Task: estimate the r2SCAN+rVV10 result for Sr(BrO3)2·H2O in C2/c.
Answer: theoretical density 3.91 g/cm^3, decomposition energy ΔE_d (compound minus competing phases) 68 meV per atom and crystal binding energy relative to isolated atoms 3.32 eV/atom
Experimentally, Sr(BrO3)2·H2O (C2/c) has a density of 3.773 g/cm³.